{"compound": "host Si-O bond close to the interface of an amorphous Al₂O₃ film on amorphous SiO₂", "system": "0.4 Å into the amorphous Al2O3 from interface 1, total charge 0, reaction: among the atoms of Si-O + a free H atom, a step that breaks Al-O, Al-O and Al-O and forms Al-O and O-H", "method": "RPBE", "remark": "one path at one site in one model; not checked against measurements", "reaction energy, ΔE [eV]": 0.83}